Computed values

Crystal & Symmetry & System & Method & Defect formation energy [eV] \\
\hline
monoclinic GaIn3SeS3 & No. 6 & Va(In)⁰ (next to 1 In, 2 S and 1 Se), 32-atom simulation cell, with respect to the elemental phases & hybrid DFT (HSE06) & 3.64 \\